First-principles data

| formula | symmetry | method | result |
|---|---|---|---|
| IrPSe | P213 | r2SCAN+rVV10 | average surface energy of the equilibrium crystal shape 1.91 J m-2; dominant facet family's share of the equilibrium crystal shape (ECS) area 49 %; particle flatness (Wulff model) 1; Wulff shape elongation 1; formation energy of a 5 nm nanoparticle -0.495 eV per atom |
| KNa$_{5}$C$_{6}$O$_{12}$ | #2 | r2SCAN+rVV10 | mean atomic volume 12 Å³ per atom |